First-principles data

monoclinic LaBe$_{2}$H$_{7}$ (space group Pc)
functional: r²SCAN
ρ$_{calc}$: 3.01 g cm⁻³
decomposition energy ΔE$_{d}$ (compound minus competing phases): 14 meV/atom
crystal binding energy relative to isolated atoms: 3.11 eV per atom